Simulation summary

Formula  Case  Theory  Remark  Result
amorphous SiO2 with a methylated surface, used as a model of SiOCH, having 2.8 Si-CH3 and 1.4 OH per square nanometer  bis(1-dimethylamino-2-propoxo)nickel adsorbed on a full inhibitor layer of (dimethylamino)trimethylsilane (bound by SiMe3(NMe2) + H* → SiC3H9* + C2H7N; 0.7 per nm²), at a gas pressure of 10 Pa, in a 1.45 nm² simulation cell  transition-state theory on ωB97M-V//r²SCAN+rVV10  not checked against measurements; one patch of a glass that a learned potential made; the slab may have a lower form; with estimated vibrations  log10 of the equilibrium fractional coverage of the molecular (non-dissociated) precursor state at 250 °C, ignoring its reactions -6.3
bare W(110) surface  reaction HfCl4 → HfCl3* + Cl* at a full inhibitor layer of 2,2,6,6-tetramethyl-3,5-heptanedione (enol) (bound by Hthd → C11H19O2* + ½ H2; 1.3 per nm²), at a gas pressure of 10 Pa, in a 1.48 nm² simulation cell  transition-state theory on r²SCAN+rVV10  not checked against measurements; from a constrained structure, not a true saddle; the top may be a constrained point on the way into the layer; with estimated vibrations  log10(ν / s⁻¹) of the reaction out of the adsorbed state at 250 °C 11.6
fluorine-functionalized amorphous HfO2 at a coverage of 6.7 F/nm²  reaction MoOCl4 → MoOCl3* + Cl* (with one of the surface's O pulled off it and onto the Mo in the product's settled form), at a gas pressure of 10 Pa, in a 1.19 nm² simulation cell  transition-state theory on rev-vdW-DF2//r²SCAN+rVV10  this method missed its lab check on sticking probabilities; a lower path may exist; an unconfirmed saddle; one patch of a glass that a learned potential made; the slab has a lower form; with estimated vibrations  Arrhenius activation energy at 250 °C, relative to the adsorbed state 0.95 eV; log10 k_fwd (k_fwd in s⁻¹, adsorbed reactant) at 250 °C 3.7; decadic logarithm of the reverse reaction rate constant, k in s⁻¹, at 250 °C 0.5; log10 of forward reaction events per site per second at 250 °C, disregarding the reverse reaction 1.5
wurtzite CoO(0001) with 5.7 bridging OH per nm² (a model of native cobalt oxide)  Hf(NO3)4 adsorbed, slab cell with a surface area of 1.40 nm²  optB88-vdW//r²SCAN+rVV10  not checked against measurements; includes a rearrangement of the surface; the adsorbed molecule has a nearly broken bond; this method nearly closes the oxide's gap  adsorption energy of the intact molecule, negative when bound -2.73 eV
bare Ru(0001) surface  reaction [C4H9S]* + CoCp(CO)2 → C5H5* + [C4H9S]Co(CO)2 (CoCp(CO)2 = dicarbonyl(cyclopentadienyl)cobalt) at a full inhibitor layer of butanethiol (bound by BuSH → C4H9S* + ½ H2; 5.7 per nm²), at a gas pressure of 10 Pa, in a 1.57 nm² simulation cell  transition-state theory on optB88-vdW//r²SCAN+rVV10  not checked against measurements; a higher saddle may lie on the way; an inhibitor lifts off the surface, over an unknown barrier; from a constrained structure, not a true saddle; includes a rearrangement of the surface; other bonds change too; the products lie above the transition state; the top may be a constrained point on the way into the layer; with estimated vibrations  log10 k_fwd (k_fwd in s⁻¹, adsorbed reactant) at 250 °C -12.4
clean (100) surface of TiN  reaction EtI → I* + C2H5* (EtI = iodoethane), at a gas pressure of 10 Pa, in a 1.16 nm² simulation cell  transition-state theory on rev-vdW-DF2//r²SCAN+rVV10  this method missed its lab check on sticking probabilities; no saddle was found; the product can fall back, so it assumes a further step that takes 1 s  log10(net TOF / s⁻¹) at 150 °C, without competing reactions 4.3; log10(net TOF / s⁻¹) at 250 °C, without competing reactions 3.8; log10(net TOF / s⁻¹) at 350 °C, without competing reactions 1.3; log10(net TOF / s⁻¹) at 450 °C, without competing reactions -0.6
bare Cu(111) surface  (1-ethyl-1,4-cyclohexadiene)(ethylbenzene)ruthenium adsorbed on a full inhibitor layer of butanethiol (bound by BuSH → C4H9S* + ½ H2; 6.1 per nm²), at a gas pressure of 10 Pa, in a 1.48 nm² simulation cell  transition-state theory on optB88-vdW//r²SCAN+rVV10  not checked against measurements; with estimated vibrations  log10 of the equilibrium fractional coverage of the molecular (non-dissociated) precursor state at 250 °C, ignoring its reactions -7.8
a-Al2O3 with an OH site density of 7.2 sites/nm²  reaction O-H* + MoO2(acac)2 → O-MoO2(acac)* + Hacac (MoO2(acac)2 = bis(acetylacetonato)dioxomolybdenum) at a full inhibitor layer of acetylacetone (enol) (bound by Hacac + OH* → C5H7O2* + H2O; 3.6 per nm²), less one molecule per cell,, at a gas pressure of 10 Pa, in a 1.11 nm² simulation cell  transition-state theory on optB88-vdW//r²SCAN+rVV10  not checked against measurements; crowded by its periodic images; from a constrained structure, not a true saddle; one patch of a glass that a learned potential made; the inhibitors move aside, over an unknown barrier; the slab has a lower form; the top may be a constrained point on the way into the layer; with estimated vibrations  log10(net TOF / s⁻¹) at 150 °C, without competing reactions -3.9; log10(net TOF / s⁻¹) at 250 °C, without competing reactions -3.3; log10(net TOF / s⁻¹) at 350 °C, without competing reactions -3.5
clean C54-TiSi2(001)  reaction C6H6N* + H2 → aniline + H* at a full inhibitor layer of aniline (bound by aniline → C6H6N* + H*; 4.5 per nm²), at a gas pressure of 10 Pa, in a 1.57 nm² simulation cell  transition-state theory on optB88-vdW//r²SCAN+rVV10  r2SCAN+rVV10 missed its lab check on layers' densities and losses; other bonds change too; the loss may only thin the layer; the slab has a lower form  log10(net TOF / s⁻¹) at 150 °C, without competing reactions -13.2; log10(net TOF / s⁻¹) at 250 °C, without competing reactions -9.3; log10(net TOF / s⁻¹) at 350 °C, without competing reactions -6.7; log10(net TOF / s⁻¹) at 450 °C, without competing reactions -4.9
disordered RuO2 layer on Ru(0001), with 3.8 OH per nm² (a model of ruthenium's native oxide) versus amorphous SiO2 with 4.1 OH per nm²  initial uptake of tetrakis(dimethylamido)titanium with no inhibitor, precursor at 10 Pa  transition-state theory on r²SCAN+rVV10 (no better than guessing on published processes)  this method missed its lab check on sticking probabilities; first steps on ideal surfaces, not a film's selectivity; one patch of a glass that a learned potential made; the slab has a lower form; this approach missed its lab check on selectivity; uptake on SiO2 may be too high; uptake on oxidised Ru may be too high  log10 of the uptake rate ratio, surface-oxidized Ru versus SiO2, 150 °C 0.0; log10 of the uptake rate ratio, surface-oxidized Ru versus SiO2, 250 °C 0.0; log10 of the uptake rate ratio, surface-oxidized Ru versus SiO2, 350 °C 0.6
bare cubic TaN(100), distorted  H2 adsorbed on a full inhibitor layer of acetic acid (bound by AcOH → C2H3O2* + ½ H2; 5.2 per nm²), at a gas pressure of 10 Pa, in a 1.54 nm² simulation cell  transition-state theory on optB88-vdW//r²SCAN+rVV10  r2SCAN+rVV10 missed its lab check on layers' densities and losses; the ideal slab's distortion is peculiar to this cell  log10 of the equilibrium fractional coverage of the molecular (non-dissociated) precursor state at 250 °C, ignoring its reactions -8.7
bare Pt(111) surface  reaction C5H7O2* + H2O → Hacac + OH* at a full inhibitor layer of acetylacetone (enol) (bound by Hacac → C5H7O2* + ½ H2; 2.4 per nm²), at a gas pressure of 10 Pa, in a 1.67 nm² simulation cell  transition-state theory on optB88-vdW//r²SCAN+rVV10  r2SCAN+rVV10 missed its lab check on layers' densities and losses; a higher saddle may lie on the way; other bonds change too  decadic logarithm of the reverse reaction rate constant, k in s⁻¹, at 250 °C 5.1
AlN(0001), with NH2 on three in four of the top Al atoms and NH3 on the rest, carrying the product of RuCpEt(CO)2 → Ru(C5H5)Et(CO)* + CO  H2 adsorbed, slab cell with a surface area of 1.00 nm²  r²SCAN+rVV10  not checked against measurements; the polar slab has an unscreened field; the precursor's own reaction is doubtful  adsorption energy of the intact molecule, negative when bound -0.09 eV
bare Co(0001) surface  reaction Hf(NEtMe)4 → Hf(NEtMe)3* + NEtMe* (Hf(NEtMe)4 = tetrakis(ethylmethylamido)hafnium), at a gas pressure of 10 Pa, in a 1.47 nm² simulation cell  transition-state theory on r²SCAN+rVV10  this method missed its lab check on sticking probabilities; from a constrained structure, not a true saddle; with estimated vibrations  log10(ν / s⁻¹) of the reaction out of the adsorbed state at 250 °C 14.9; log10 k_fwd (k_fwd in s⁻¹, adsorbed reactant) at 250 °C 12.1